First-principles data

At the r²SCAN+rVV10 level, RhTaS4 (space group Pmn21, no. 31) shows an energy above the hull (EAH) of 0.0 meV/atom, an E_coh of 5.36 eV per atom, a volumetric mass density of 5.91 g/cc and a formation energy per atom including spin-orbit coupling of -0.943 eV per atom.

At the r²SCAN level, Ca2GeO4 (space group Pnma) shows an energy above the hull (EAH) of 0.0 meV/atom, an E_coh of 5.58 eV per atom and a volumetric mass density of 3.56 g/cc. In the lab, it shows a density of 3.53 g/cm³ (γ, olivine type).